DFT results

Q: What does r2SCAN give for SmMo2Al4 (space group I4/mmm)?
A: The heat of formation is -0.40 eV atom⁻¹.

Q: What does r2SCAN+rVV10 give for Na2ThS3 (space group P6_3/mmc)?
A: The heat of formation is -1.51 eV atom⁻¹.

Q: What does r2SCANh give for MgCd2(O2)3 (space group C2/m)?
A: The heat of formation is -0.98 eV atom⁻¹.

Q: What does r2SCAN+rVV10 give for RbVMoCl6 (space group P3m1)?
A: The heat of formation is -1.68 eV atom⁻¹.